First-principles data

[DFT (r2SCAN)] Ni9Ga2As [P4/mmm], neutral Ni-on-Ga antisite, 48-atom cell: DOS within ~0.4 eV of EF = 0.700 states/eV per atom, degree of spin polarisation around EF = -40.79 %, total spin moment per cell = 9.743 μ_B, maximum spin magnetic moment on a single atom = 1.012 μ_B
[DFT (r2SCAN)] Fe2Ni3Cu [P4/mmm], (110) surface, 5.3 Å film: calculated band gap = 0.00 eV